We ran r2SCAN+rVV10 on a 6-atom Cu cluster on α-cristobalite SiO2(101) with 4.9 Si-CH3 per nm² (lowest flat-lying form) (remark: a lower flat form between the capping groups may have been missed) and found that its shortest intracluster Cu–Cu distance is 2.30 Å, its d_min(H_surf) is 1.99 Å, its Σq_Bader over the cluster atoms is 0.08 e, its Hirshfeld-partitioned net spin moment on the supported cluster is 0.0 μ_B and its binding energy of the cluster to the surface, relative to the free cluster in the same frozen geometry (positive if bound) is 0.74 eV.
When MoO2 on Mo(110) with 16.9 preadsorbed Si atoms per nm² (1.12 nm² cell) is calculated with RPBE//rev-vdW-DF2 (remark: the same calculation in rev-vdW-DF2 missed its lab check on clean surfaces), the adsorption energy (negative values indicate binding) is -3.85 eV.
We ran HSE06 on r2SCAN geometries on aluminum on the gallium sublattice at a threading edge dislocation with b = 1/3⟨11-20⟩ in GaN (space group P6_3mc) (Burgers vector 1/3⟨11-20⟩, line along [0001], glide plane (1-100), core structure: 5/7 ring, one defect per 10.4 Å of line) (remark: not checked against measurements) and found that its ground-state charge of the core-segregated defect, Fermi level 51% of the gap above the valence band edge is 0.00 e and its thermodynamically stable defect charge state in bulk, EF at 51% of the band gap above the VBM is 0.00 e.
When fluorinated m-HfO2(-111) (18.3 F/nm²) with adsorbed BH3 (coverage 0.76 per nm², intact) is calculated with RPBE-D3//r2SCAN+rVV10 (remark: not checked against measurements; the surface is metastable, as it has a lower form), the E_ads (vs. ½ B2H6) is 0.54 eV.
When the gas-phase complex formed between WOF4 and N2H4 prior to the addition step that gives W(NH2NH)(OH)F4 (singlet) is calculated with r2SCAN-D4//ωB97X-D3(BJ) (remark: not checked against measurements), the ΔH(298 K) relative to separated reactants is -81.1 kJ mol⁻¹.
We ran CCSD(T)//ωB97X-D3(BJ) on gaseous HfEt(NMe2) (name: (dimethylamido)(ethyl)hafnium) (remark: not checked against measurements; more diffuse functions might bind the anion more) and found that its anion vertical detachment energy is 0.19 eV.
When gaseous SiCl(OMe)3 is calculated with PBE0-D3(BJ), the electric dipole moment is 0.05 D, the highest occupied molecular orbital eigenvalue, ε_HOMO is -8.55 eV, the computed E_LUMO − E_HOMO is 8.39 eV, the zero-point energy (ZPE) is 344.1 kJ mol⁻¹, the S°(298 K) is 444 J/(mol K) and the strongest IR band position (harmonic) is 1157 cm⁻¹.
When the gas-phase reaction Al(CH3CH(CH3)O)(CH3)2 + SiH3NHSiH3 → Al(CH3CH(CH3)O)(N(SiH3)2)(CH3) + CH4 (second reactant: a molecular model of an imide bridge; surface modeled: silicon nitride) is calculated with PW6B95-D3(BJ)//ωB97X-D3(BJ) (remark: not checked against measurements), the enthalpy of the singlet transition state relative to the separated reactants at 298 K is 13.6 kJ mol⁻¹.